Simulation summary

crystal & space group & system & functional & density of states N(E) averaged over approximately EF ± 0.2 eV [states/eV per atom] & strain energy Es [meV atom⁻¹] & mean in-plane stress (negative in compression) [GPa] \\
\hline
Hf2AuCuSi4 & No. 115 & biaxially strained by -0.8% in the (110) plane & DFT (PBEsol) & 0.381 & 1.971 & -2.533 \\